Computed values

According to r²SCAN, Ba<sub>2</sub>Pd<sub>4</sub>AlSn in P-3m1, no. 164 has a volume-specific absorption cross-section σ<sub>abs</sub>/V of a small sphere in H₂O (400–700 nm) of 31 μm²/μm³ and a volume-specific absorption cross-section σ<sub>abs</sub>/V of a small sphere in H₂O (700–1350 nm) of 5.8 μm²/μm³.
At the r²SCAN level, ScTa<sub>2</sub>Ru<sub>3</sub> in P4/mmm, no. 123 shows a volume-specific absorption cross-section σ<sub>abs</sub>/V of a small sphere in H₂O (400–700 nm) of 8.6 μm²/μm³ and a volume-specific absorption cross-section σ<sub>abs</sub>/V of a small sphere in H₂O (700–1350 nm) of 4.9 μm²/μm³.
According to r²SCAN, AgGa<sub>3</sub>Al<sub>6</sub> in Cmc2<sub>1</sub>, no. 36 has a volume-specific absorption cross-section σ<sub>abs</sub>/V of a small sphere in H₂O (400–700 nm) of 4.4 μm²/μm³ and a volume-specific absorption cross-section σ<sub>abs</sub>/V of a small sphere in H₂O (700–1350 nm) of 1.1 μm²/μm³.
At the r²SCAN level, Cu<sub>5</sub>GaAl<sub>2</sub> in I4/mmm, no. 139 shows a volume-specific absorption cross-section σ<sub>abs</sub>/V of a small sphere in H₂O (400–700 nm) of 14 μm²/μm³ and a volume-specific absorption cross-section σ<sub>abs</sub>/V of a small sphere in H₂O (700–1350 nm) of 4.9 μm²/μm³.
At the r²SCAN level, LaCu<sub>4</sub>Al<sub>2</sub> in I4/mmm, no. 139 shows a volume-specific absorption cross-section σ<sub>abs</sub>/V of a small sphere in H₂O (400–700 nm) of 13 μm²/μm³ and a volume-specific absorption cross-section σ<sub>abs</sub>/V of a small sphere in H₂O (700–1350 nm) of 5.3 μm²/μm³.
According to r2SCAN+rVV10, InGa2Te4 in P-42m has a volume-specific absorption cross-section σ<sub>abs</sub>/V of a small sphere in H₂O (400–700 nm) of 6.7 μm²/μm³ and a volume-specific absorption cross-section σ<sub>abs</sub>/V of a small sphere in H₂O (700–1350 nm) of 9.6 μm²/μm³.
According to r²SCAN, Li<sub>2</sub>PtAl<sub>2</sub> in R-3m, no. 166 has a volume-specific absorption cross-section σ<sub>abs</sub>/V of a small sphere in H₂O (400–700 nm) of 33 μm²/μm³ and a volume-specific absorption cross-section σ<sub>abs</sub>/V of a small sphere in H₂O (700–1350 nm) of 5.9 μm²/μm³.
At the r²SCAN level, Zr<sub>2</sub>Te in C2/m, no. 12 shows a volume-specific absorption cross-section σ<sub>abs</sub>/V of a small sphere in H₂O (400–700 nm) of 13 μm²/μm³ and a volume-specific absorption cross-section σ<sub>abs</sub>/V of a small sphere in H₂O (700–1350 nm) of 4.4 μm²/μm³.
According to r²SCAN, Ti<sub>6</sub>OS<sub>2</sub> in C2/m, no. 12 has a volume-specific absorption cross-section σ<sub>abs</sub>/V of a small sphere in H₂O (400–700 nm) of 14 μm²/μm³ and a volume-specific absorption cross-section σ<sub>abs</sub>/V of a small sphere in H₂O (700–1350 nm) of 4.3 μm²/μm³.
At the r²SCAN level, YNiIn in P-62m, no. 189 shows a volume-specific absorption cross-section σ<sub>abs</sub>/V of a small sphere in H₂O (400–700 nm) of 15 μm²/μm³ and a volume-specific absorption cross-section σ<sub>abs</sub>/V of a small sphere in H₂O (700–1350 nm) of 6.4 μm²/μm³.
According to r²SCAN, ScNi2Zn2 in C2/m has a volume-specific absorption cross-section σ<sub>abs</sub>/V of a small sphere in H₂O (400–700 nm) of 16 μm²/μm³ and a volume-specific absorption cross-section σ<sub>abs</sub>/V of a small sphere in H₂O (700–1350 nm) of 5.5 μm²/μm³.
At the r²SCAN level, CeBiNpN<sub>2</sub> in I4mm, no. 107 shows a volume-specific absorption cross-section σ<sub>abs</sub>/V of a small sphere in H₂O (400–700 nm) of 19 μm²/μm³ and a volume-specific absorption cross-section σ<sub>abs</sub>/V of a small sphere in H₂O (700–1350 nm) of 7.6 μm²/μm³.